Simulation summary

* La2Ir4InSi3 (P-4m2): r²SCAN intraband plasma frequency 3.82 eV, rms electron group velocity at E_F 4.34 ×10⁵ m/s, electrical resistivity times electron MFP 15.7 ×10⁻¹⁶ Ω m², plasma frequency along the direction where it is lowest 3.03 eV, maximum Drude plasma frequency 4.15 eV, ρλ product along the best axis 13.7 ×10⁻¹⁶ Ω m²
* TaNbPdPt (P4mm): r²SCAN average partial charge on tantalum by Bader partitioning 1.01 e, average partial charge on niobium by Bader partitioning 0.91 e, average partial charge on palladium by Bader partitioning -0.73 e, average partial charge on platinum by Bader partitioning -1.19 e
* TaNbFe (Ima2): r²SCAN logarithmic volume derivative of the magnetic moment 2.34, modulus of hydrostatic compression 192 GPa
* C12H9Cl2CuN3S (Cc): r²SCAN+rVV10 shifted to the HSE06 gap n_∞ 1.97, ε_∞ 3.88, refractive index n (λ = 589 nm) 2.18, optical birefringence (λ → ∞) 0.442, birefringence (λ = 589 nm) 0.296, direct absorption onset at α = 1 μm⁻¹ 1.95 eV